Task: estimate the HISS result for an O vacancy with added N near the interface of amorphous HfO2 on amorphous InGa3Zn2O8 (0.2 Å into the amorphous HfO2 from interface 1) (remark: one site in one model; includes a wider rearrangement of the stack; a lower structure may be missing; not checked against measurements).
Answer: detachment energy of nitrogen as a free atom when the Fermi level lies at the valence band edge of amorphous InGa3Zn2O8 11.32 eV and energy required to remove the N atom to a free atom, with the Fermi level at midgap of amorphous InGa3Zn2O8 5.61 eV

Task: estimate the DFT-r2SCAN result for (V_O + N) near the interface of amorphous SiO2 with overlying monoclinic HfO2(001) (at a depth of 1.5 Å in monoclinic HfO2 from interface 1) (remark: one site in one model; a lower state of another sort isn't counted; not checked against measurements).
Answer: binding energy E_b referenced to an isolated N atom, positive for a bound state, with the defect charge unchanged at +2 3.17 eV and binding energy (positive if bound) relative to a free N atom (Fermi level at mid-gap of monoclinic HfO2) 6.23 eV